Simulation summary

HfSSe [P3m1] by MACE-MPA-0+D3(BJ) (machine-learned potential) → elastic stiffness coefficient c44 10.00 GPa
TaCoGe2Si2 [R3m] by MACE-MPA-0 (machine-learned potential) → elastic stiffness coefficient c44 95.40 GPa, ν (Hill average) 0.327, aggregate compressional wave velocity VP 5.250 km/s, transverse acoustic velocity vT in polycrystalline form 2.661 km/s, Debye temperature from elastic constants 355.9 K
Y3GaAl4O12 [R3] by SevenNet-l3i5 (machine-learned potential) → elastic stiffness coefficient c44 83.33 GPa, ν (Hill average) 0.271, aggregate compressional wave velocity VP 7.355 km/s, transverse acoustic velocity vT in polycrystalline form 4.123 km/s, Debye temperature from elastic constants 627.2 K
TaRuCoAl [P4mm] by PET-OMat-S (machine-learned potential) → elastic stiffness coefficient c44 85.96 GPa, ν (Hill average) 0.317, aggregate compressional wave velocity VP 5.348 km/s, transverse acoustic velocity vT in polycrystalline form 2.766 km/s, Debye temperature from elastic constants 381.8 K
Ga2Al4SbAs5 [P3m1] by DFT (PBEsol) (remark: doubtful) → elastic stiffness coefficient c44 28.69 GPa, ν (Hill average) 0.311, empirically estimated Vickers hardness 4.281 GPa, aggregate compressional wave velocity VP 4.896 km/s, transverse acoustic velocity vT in polycrystalline form 2.565 km/s, Debye temperature from elastic constants 296.6 K
Hf2Ta3N5 [R-3m] by PET-OMat-S (machine-learned potential) → elastic stiffness coefficient c44 165.5 GPa, ν (Hill average) 0.364, aggregate compressional wave velocity VP 5.258 km/s, transverse acoustic velocity vT in polycrystalline form 2.428 km/s, Debye temperature from elastic constants 364.9 K
AlTaC2 [P3m1] by PET-OMat-S (machine-learned potential) → elastic stiffness coefficient c44 74.17 GPa
CaMgNb2P4 [P4/mmm] by MACE-MPA-0 (machine-learned potential) → elastic stiffness coefficient c44 38.92 GPa, ν (Hill average) 0.255, aggregate compressional wave velocity VP 6.150 km/s, transverse acoustic velocity vT in polycrystalline form 3.526 km/s, Debye temperature from elastic constants 442.9 K